Within r2SCAN, the scandium aluminum gallium nitride Sc2AlGaN4 (C2/m, no. 12) is found to have a length of lattice vector a of 10.02 Å, a cell parameter along the b axis of 3.075 Å, a cell length c of 5.326 Å, a density ρ of 4.990 g cm⁻³, an average nearest-neighbor distance of 2.126 Å and a cell angle beta (conventional cell) of 100.3 degrees.
CuPt-ordered InAlP2 (R3m) was studied in r2SCAN, where its length of lattice vector a equals 4.018 Å, its cell length c equals 19.73 Å, its density ρ equals 3.681 g cm⁻³, its average nearest-neighbor distance equals 2.410 Å, its smallest first-neighbour distance of aluminum equals 2.354 Å and its longest Al bond length in the first coordination shell equals 2.427 Å.
Hg2Cd2STe3 (P3m1, no. 156) was studied in r2SCAN, where its length of lattice vector a equals 4.531 Å, its cell length c equals 14.81 Å, its density ρ equals 6.561 g cm⁻³ and its average nearest-neighbor distance equals 2.732 Å.
OsHBr6 (C2/m, no. 12) (at 4 GPa) was studied in r²SCAN+D3(BJ), where its length of lattice vector a equals 6.124 Å, its cell parameter along the b axis equals 10.49 Å, its cell length c equals 6.105 Å, its density ρ equals 6.116 g cm⁻³, its average nearest-neighbor distance equals 2.143 Å and its smallest first-neighbour distance of osmium equals 2.419 Å.
Within rVV10, GePTe3 (R-3) (+1.5% biaxial strain in the (0001) plane) is found to have a length of lattice vector a of 7.193 Å, a cell length c of 20.96 Å, a density ρ of 5.161 g cm⁻³, an average nearest-neighbor distance of 2.632 Å, a smallest first-neighbour distance of tellurium of 2.678 Å and a longest Te bond length in the first coordination shell of 2.682 Å.
MgHg2SeTe2 (Imm2, no. 44) (at 3 GPa) was studied in r2SCAN, where its length of lattice vector a equals 4.479 Å, its cell parameter along the b axis equals 4.466 Å, its cell length c equals 18.32 Å, its density ρ equals 6.882 g cm⁻³, its average nearest-neighbor distance equals 2.672 Å and its average distance from the Mg site to its 4 nearest neighbors equals 2.636 Å.
Within r2SCAN, Ag2SrGeSi (I4mm, no. 107) is found to have a length of lattice vector a of 4.422 Å, a cell length c of 10.65 Å, a density ρ of 6.445 g cm⁻³ and an average nearest-neighbor distance of 2.664 Å.
Within r2SCAN, Al2InNP2 (Imm2, no. 44) (at 8 GPa) is found to have a length of lattice vector a of 3.682 Å, a cell parameter along the b axis of 10.84 Å, a cell length c of 5.135 Å, a density ρ of 3.966 g cm⁻³, an average nearest-neighbor distance of 2.056 Å and a smallest first-neighbour distance of indium of 2.201 Å.
Al2In3N2P3 (R3m, no. 160) (-1.2% uniaxial strain parallel to [1-100]) was studied in r2SCAN, where its length of lattice vector a equals 3.762 Å, its cell length c equals 46.55 Å, its density ρ equals 4.496 g cm⁻³, its average nearest-neighbor distance equals 2.211 Å, its smallest first-neighbour distance of aluminum equals 1.870 Å and its longest Al bond length in the first coordination shell equals 2.346 Å.
Within r2SCAN, the scandium titanium aluminum nitride Sc2TiAlN (P4/mmm, no. 123) is found to have a length of lattice vector a of 4.386 Å, a cell length c of 4.144 Å, a density ρ of 3.724 g cm⁻³ and an average nearest-neighbor distance of 2.309 Å.
BeCdZn2Te4 (R3m) was studied in r2SCAN, where its length of lattice vector a equals 4.312 Å, its cell length c equals 42.73 Å, its density ρ equals 5.520 g cm⁻³ and its average nearest-neighbor distance equals 2.599 Å.
Within r2SCAN, SnPb3STeSe2 (Pmm2) (+2% uniaxial strain along [100]) is found to have a length of lattice vector a of 4.449 Å, a cell parameter along the b axis of 8.624 Å, a cell length c of 6.296 Å, a density ρ of 7.272 g cm⁻³, an average nearest-neighbor distance of 2.952 Å and a mean transverse strain ε_trans of -0.760 %.